Task: estimate the DFT (PBEsol) result for rhombohedral Pt3Cd2Si in R-3m.
Answer: computed band gap 0.00 eV

Task: estimate the DFT (PBEsol) result for monoclinic ZnCd2MgS3Te in Pm.
Answer: average distance between Cd and its 4 nearest neighbours 2.560 Å and average distance between Mg and its 4 nearest neighbours 2.549 Å